First-principles data

rhombohedral diindium trioxide, (01$\bar{1}$2) face by r²SCAN => ΔE$_{ads}$ of undissociated H$_{2}$ at the r²SCAN level -0.12 eV
Zn$_{3}$TeS$_{2}$ (Imm2), (100) face by r²SCAN => ΔE$_{ads}$ of undissociated H$_{2}$ at the r²SCAN level -0.06 eV
GaAl$_{3}$O$_{6}$ (R$\bar{3}$), (0001) face by r²SCAN => ΔE$_{ads}$ of undissociated H$_{2}$ at the r²SCAN level -0.18 eV
ScIrGe (Pnma), (101) face by r²SCAN => ΔE$_{ads}$ of undissociated H$_{2}$ at the r²SCAN level -0.23 eV